{"formula": "iron(III) fluoride (FeF3)", "sg": "P-62c, No. 190", "lab value": "FeF3 (R-3c): formation enthalpy = -1042.3 kJ/mol (298 K)", "xc": "r2SCAN+U", "E_f [eV atom⁻¹]": -2.52}
{"formula": "ThOs3P2", "sg": "P6/mmm", "xc": "DFT (r2SCAN)", "E_f [eV atom⁻¹]": -0.54}
{"formula": "manganese cobalt beryllium silicide (MnCo5BeSi)", "sg": "P4/mmm, No. 123", "xc": "DFT (r2SCAN)", "E_f [eV atom⁻¹]": -0.25}
{"formula": "iron aluminum oxide (Fe3AlO6)", "sg": "R32, No. 155", "xc": "r2SCAN+U", "E_f [eV atom⁻¹]": -2.10}
{"formula": "Mn6NiZnSn intermetallic", "sg": "Cm, No. 8", "xc": "DFT (r2SCAN)", "E_f [eV atom⁻¹]": -0.07}
{"formula": "Sr-122 (SrFe2As2)", "sg": "P2/c, No. 13", "xc": "DFT (r2SCAN)", "E_f [eV atom⁻¹]": -0.56}
{"formula": "iron distannide (FeSn2)", "sg": "I4/mcm, No. 140", "xc": "DFT-PBE", "E_f [eV atom⁻¹]": 0.01}
{"formula": "Sc2CBr", "sg": "R3m, No. 160", "xc": "DFT (r2SCAN)", "E_f [eV atom⁻¹]": -1.16}
{"formula": "Ce4Fe3B6", "sg": "R-3m", "xc": "DFT (r2SCAN)", "E_f [eV atom⁻¹]": -0.37}
{"formula": "ScMnAsO", "sg": "P4/nmm, No. 129", "xc": "r2SCAN+rVV10", "E_f [eV atom⁻¹]": -1.91}
{"formula": "BaFe2O4", "sg": "P6322", "xc": "DFT (r2SCAN)", "E_f [eV atom⁻¹]": -2.15}
{"formula": "iron aluminum oxide (FeAlO3)", "sg": "R3c, No. 161", "xc": "r2SCAN+U", "E_f [eV atom⁻¹]": -2.52}
{"formula": "BaLaO(BO3)", "sg": "P-421m, No. 113", "xc": "DFT (r2SCAN)", "E_f [eV atom⁻¹]": -3.17}
{"formula": "manganese nickel germanide (Mn2Ni3Ge)", "sg": "I4/mmm, No. 139", "xc": "DFT (r2SCAN)", "E_f [eV atom⁻¹]": -0.28}
{"formula": "BaAl2O4", "sg": "P6322", "lab value": "BaAl2O4 (P63): formation enthalpy = -2327.6 kJ/mol (298 K)", "xc": "DFT (r2SCAN)", "E_f [eV atom⁻¹]": -3.32}
{"formula": "calcite-type iron borate", "sg": "R-3c, No. 167", "xc": "r2SCAN+U", "E_f [eV atom⁻¹]": -2.19}